Computed values

MnCo4Ge6 [I-42m] by DFT-r2SCAN -> Fermi-level density of states 0.28 per eV per atom
BaCaF2 [R-3m] by DFT-r2SCAN -> bulk modulus B_0 40 GPa
TiNbWZn [P4mm] by DFT-r2SCAN -> plasma frequency 3.90 eV, root mean square (RMS) electron velocity on the Fermi surface 3.28 ×10⁵ m/s, ρ_0λ product 11.4 ×10⁻¹⁶ Ω m², plasma frequency along the direction where it is lowest 3.57 eV, highest plasma frequency ω_p in any direction 4.06 eV, ρλ product along the best axis 10.2 ×10⁻¹⁶ Ω m²
CaN2Br2 [C2/m] by r2SCAN+rVV10 -> NN N–N separation 1.09 Å, d_NN(Ca–Br) 2.89 Å
La6SiP2S3 [C2/m] by r2SCAN+rVV10 -> stiffness coefficient c11 170 GPa, stiffness coefficient c12 28.8 GPa, stiffness coefficient c13 31.8 GPa, stiffness coefficient c22 136 GPa, stiffness coefficient c23 70.4 GPa, stiffness coefficient c33 129 GPa
Y6MgSi2Se14 [P3] by DFT-r2SCAN -> mean atomic volume 24.0 Å^3/atom
Y2RhSi3 [P6/mmm] by DFT-r2SCAN -> reflectance at a wavelength of 450 nm 41 %, reflectance at a wavelength of 550 nm 49 %, reflectance at a wavelength of 633 nm 51 %, reflectance at a wavelength of 650 nm 51 %
Cs3In2I7 [I4/mmm] by r2SCAN+rVV10 -> interband part of Im ε(ω) at a photon energy of 3 eV 1.1, interband part of Im ε(ω) at a photon energy of 5 eV 3.5
Yb2Cu4As3 [P-62m] by DFT-r2SCAN -> calculated band gap 0.00 eV
LaPt5Si3 [Cmcm] by DFT-r2SCAN -> average La Bader charge 1.77 e, average Pt Bader charge -1.09 e, average Si Bader charge 1.23 e
Ag3BiSe3 [R-3] by r2SCAN+rVV10 -> band gap pressure coefficient 21.2 meV/GPa, calculated dE_g/d ln V -0.79 eV, bulk modulus under hydrostatic loading 37.2 GPa
ZrPd6Sn [P4/mmm] by DFT-r2SCAN -> Fermi-level density of states 0.21 per eV per atom
SrYAgBr6 [P-31c] by r2SCAN+rVV10 shifted to the HSE06 gap -> refractive index in the long-wavelength limit 1.85, optical dielectric constant 3.43, real part of the complex refractive index at 589 nm 1.89, long-wavelength refractive-index anisotropy 0.011, birefringence Δn at 589 nm 0.012, constringence 30
La2CuSi3 [Imm2] by DFT-r2SCAN -> mean La Bader volume 22.1 Å^3, mean Cu Bader volume 18.2 Å^3, mean Si Bader volume 21.8 Å^3
Cs3Ag2YF9 [P-3m1] by DFT-r2SCAN -> d_NN(Y–F) 2.17 Å, d_NN(Ag–F) 2.26 Å, d_NN(Cs–F) 3.07 Å
Ce2ICl5 [Pm] by r2SCAN+U -> net magnetization 0.25 μ_B/atom
V3AuN [Pm-3m] by DFT-r2SCAN -> main component V_zz of the EFG tensor at V -6.37 ×10²¹ V/m², EFG asymmetry parameter η at the V site 0.04, magnitude of e²qQ/h at the V site 8.01 MHz, position of the highest-frequency peak in the vanadium NQR spectrum 1.72 MHz, main component V_zz of the EFG tensor at N 0.10 ×10²¹ V/m², EFG asymmetry parameter η at the N site 0.00
Gd2O2Se [P-3m1] by DFT-r2SCAN -> hole effective mass in the ab plane 0.63 m0, hole effective mass along c 4.4 m0
NbAl5 [P6_322] by DFT-r2SCAN -> bulk modulus B_0 118 GPa
CrMo2Se2S4 [R3m] by DFT-HSE06 -> calculated band gap 0.22 eV
FePt4Au [P4/mmm] by DFT-r2SCAN -> density of states at the Fermi level with spin-orbit coupling 0.66 per eV per atom
AgV2Te4 [I4_1/amd] by r2SCAN+rVV10 -> d ln μ/d ln V of the magnetic moment μ 0.45, bulk modulus under hydrostatic loading 57.2 GPa
LaCuBr4 [C2/c] by r2SCAN+rVV10 shifted to the HSE06 gap -> direct optical absorption onset E_onset at 1 μm⁻¹ 4.09 eV, calculated onset–gap separation (E_onset − E_gap) 0.14 eV, direct optical absorption onset E_onset at 10 μm⁻¹ 4.23 eV, direct absorption coefficient at 589 nm 0.00 per μm, ideal PCE at 0.5 μm absorber thickness (direct transitions only) 0.0 %
Ba2LaCu5S6 [C2/m] by DFT-r2SCAN -> mean atomic volume 20.9 Å^3/atom
alpha-MnSe [Fm-3m] by r2SCAN+SOC -> magnetocrystalline anisotropy constant -0.66 MJ/m³, anisotropy energy E_ani -0.16 meV per magnetic atom
Ba2Zn6Sn3 [P-62m] by DFT-r2SCAN -> barium 5p occupation number per atom 6.0, centre of gravity of the occupied Ba 5p states with respect to the Fermi energy -13.85 eV, zinc 3d occupation number per atom 10, centre of gravity of the occupied Zn 3d states with respect to the Fermi energy -7.51 eV, tin 5s occupation number per atom 1.7, centre of gravity of the occupied Sn 5s states with respect to the Fermi energy -7.62 eV
Cu2MnTe3 [P2_1/m] by r2SCAN+rVV10 -> saturation magnetic polarisation J_s 0.29 T, spin polarisation P(E_F) 52 %
ScNb5 [Cmmm] by DFT-r2SCAN -> interband part of Im ε(ω) at a photon energy of 3 eV 17, interband part of Im ε(ω) at a photon energy of 5 eV 14
YPt5 [Cmmm] by DFT-r2SCAN -> optical absorption per unit volume of a small spherical particle in water between 400 and 700 nm 14 μm²/μm³, optical absorption per unit volume of a small spherical particle in water between 700 and 1350 nm 4.5 μm²/μm³
Ga2NpF6 [P-3m1] by r2SCAN+rVV10 shifted to the HSE06 gap -> refractive index in the long-wavelength limit 1.84, optical dielectric constant 3.39, real part of the complex refractive index at 589 nm 2.19, long-wavelength refractive-index anisotropy 0.107, birefringence Δn at 589 nm 0.042, direct optical absorption onset E_onset at 1 μm⁻¹ 2.11 eV
CaCu(SeO3)2 [C2/c] by DFT-r2SCAN -> calculated minimum direct band gap 1.85 eV
TlCd(NO2)3 [R3] by DFT-r2SCAN -> calculated smallest direct gap including spin–orbit coupling (SOC) 2.35 eV